Al₂CoMnPd₂Ti₂ (space group P4̄m2) by N12 (remark: doubtful) → net magnetization 0.0 μB/atom
MnSc₂Zn (space group Cmmm), parallel spin configuration by PBEsol+SOC → net magnetization 0.4 μB/atom
C₁₆H₂₄Br₄CuN₂ (space group C2) by DFT-r2SCAN → net magnetization 0.0 μB/atom
RuNb2Cr2N5 (space group Imm2) by DFT-HSE06 → net magnetization 0.4 μB/atom
CoNiPd₂ (space group P6̄m2) by SOGGA → net magnetization 0.8 μB/atom
γ′-tetracobalt nitride, under an applied pressure of 16 GPa by PBEsol+SOC → net magnetization 1.2 μB/atom
CoPd₂ (space group Cmcm), 90° spiral magnetic order by WC → net magnetization 0.0 μB/atom
Ga₂U (space group P6/mmm) by PBEsol+SOC (remark: doubtful: the cell's symmetry or starting geometry may have kept it from a lower structure) → net magnetization 0.6 μB/atom [experiment: saturation moment per atom 0.903 μB (AlB2 type, single crystal, 4.2 K)]
Fe₆PdPt (space group Cm) by DFT-PBEsol → net magnetization 2.1 μB/atom
Mn6Si3Ge (space group R3m), at 3 GPa by SOGGA → net magnetization 0.6 μB/atom
weberite-type Gd₃NbO₇ (space group C222₁) by TM → net magnetization 1.9 μB/atom
HfVO4 (space group P4/nmm) by PBEsol+SOC → net magnetization 0.2 μB/atom
Ag2CoSnS4 (space group I-42m) by PBEsol+SOC → net magnetization 0.4 μB/atom
BaCu₃O₄ (space group Cmmm) by DFT (LDA) (remark: doubtful) → net magnetization 0.0 μB/atom
Se₃SnTeV (space group Pm), with the lattice vectors of VPtSe₃Te by HSE06+D3(BJ) → net magnetization 0.3 μB/atom
FeIr₃ (space group Pm3̄m), uniaxially strained by +1.6% along [001], zero transverse strain by DFT (LDA) → net magnetization 0.0 μB/atom
CrCu₄ (space group P1̄) by DFT-PBEsol (remark: not the ground state) → net magnetization 0.0 μB/atom
CuCr4AlSe8 (space group F-43m), -2% uniaxial strain along [110] by DFT-HSE06 → net magnetization 0.9 μB/atom
Cr₃Ge (space group Fm3̄m), under biaxial strain of +0.5% in the (111) plane by DFT (LDA) → net magnetization 0.0 μB/atom
Co₂ScSn (space group Pm3̄m) by DFT-HSE06 → net magnetization 0.5 μB/atom [experiment: Co2ScSn (Fm-3m): saturation moment per atom 0.255 μB (at 4.2 or 5 K)]
Fe₆In₂Pb₃Sn (space group Imm2), under an applied pressure of 9 GPa by r2SCAN+rVV10 (remark: not the ground state) → net magnetization 1.1 μB/atom
AgCrPd₂ (space group P4/mmm), under an applied pressure of 4 GPa by DFT-PBEsol → net magnetization 0.8 μB/atom
CrAs2 (space group Pnnm), spins up-down-up-down by DFT-PBEsol → net magnetization 0.0 μB/atom
Hf₃O₁₂RuSr₄ (space group P4/mmm), with the lattice vectors of Ba₄Hf₃RuO₁₂ by DFT-HSE06 → net magnetization 0.1 μB/atom